First-principles data

Y2TaNbO8 in P2 (P = 8 GPa) was studied in HSE06@PBE (remark: doubtful: the step to a band edge, which was taken from another method's bands, may not hold here), where its calculated band gap equals 5.55 eV. Within LDA, Ga4TeSe2S in P3m1 is found to have a calculated band gap of 0.51 eV.